DFT results

Within r2SCAN+rVV10 with dielectric-dependent hybrid r2SCAN band edges, the GaSb(100)/InP(100) heterointerface, coincidence cell 2 is found to have a valence offset (film less substrate) of 1.07 eV. the MnBi(10-10)/ZrGe(010) interface was studied in r2SCAN+rVV10, where its work of separation equals 1.60 J/m², its shortest distance across equals 2.57 Å and its contact potential equals 0.68 eV. Within r2SCAN+rVV10, the Pd₂Si(0001)/Ti₂GaC(0001) interface is found to have a work of separation of 4.25 J/m², a shortest distance across of 2.50 Å and a contact potential of -0.27 eV. the NiAs/N-terminated diamond(100) metal-semiconductor junction was studied in r2SCAN with HSE06 band edges (remark: this method failed its lab check), where its electron barrier equals 2.86 eV and its hole barrier equals 2.44 eV. Within r2SCAN, the HfGe/InP(110) metal-semiconductor junction is found to have an interface energy of 0.66 J/m². Within r2SCAN with HSE06 band edges, the VN/Si(111) metal-semiconductor junction (remark: this method failed its lab check) is found to have an electron barrier of 0.38 eV and a hole barrier of 0.74 eV. Within r2SCAN+rVV10 with HSE06 band edges, the cubic ZnS(110)/La₂Zr₂O₇(110) heterointerface is found to have a valence offset (film less substrate) of 1.49 eV and a conduction offset (film less substrate) of -0.65 eV. a film of amorphous In₀.₈Nb₀.₂O₁.₇ on 4H-SiC was studied in r2SCAN (remark: a learned potential made the glass), where its insulator density equals 6.025 g/cm³ and its insulator's optical permittivity equals 4.207. monolayer GaTe on V(110) was studied in r2SCAN+rVV10, where its unrelaxed work of separation equals 1.389 J/m², its spacing equals 2.458 Å, its work function of the contact equals 5.059 eV and its change of vacuum level on adding the sheet equals -0.898 eV. Within r2SCAN with HSE06 band edges, a crystalline TaTiN₂/amorphous HfO₂ gate stack, interfacial oxygen 7 nm⁻² (remark: a learned potential made the glass; doubtful) is found to have a hole barrier of 2.997 eV. the Al₀.₁₂₅Ga₀.₈₇₅As₀.₇₅Sb₀.₂₅/In₀.₃₇₅Al₀.₆₂₅As₀.₈₇₅Sb₀.₁₂₅ heterojunction grown on InP(001) was studied in HSE06 + spin-orbit coupling, where its electron barrier from the first layer into the second equals 0.242 eV, its hole barrier from the first layer into the second equals 0.385 eV, its computed first layer's gap equals 0.770 eV and its computed second layer's gap equals 1.397 eV. Within r2SCAN+rVV10, the NbB₂(11-20)/TiP₂S₆(110) interface is found to have a shortest distance across of 1.84 Å and an interface dipole of -1.18 eV. Within r2SCAN with HSE06 band edges, a crystalline RuTi/amorphous Al₂O₃ gate stack, interfacial oxygen 2 nm⁻² (remark: a learned potential made the glass; doubtful) is found to have a hole barrier of 4.209 eV. Within r2SCAN with HSE06 band edges, NbS on GaN(000-1) (remark: this method failed its lab check) is found to have an electron barrier of 0.94 eV and a hole barrier of 2.22 eV. Pm-3m SrTiO3(110) on P21/c Ca3WO6(010) was studied in r2SCAN+rVV10, where its work of separation equals 2.56 J/m², its shortest distance across equals 1.85 Å and its interface dipole equals 0.27 eV. the cubic CdS(110)/ferroelectric orthorhombic ZrO₂(110) interface was studied in r2SCAN+rVV10, where its work of separation equals 0.89 J/m², its shortest distance across equals 2.18 Å and its interface dipole equals 1.02 eV.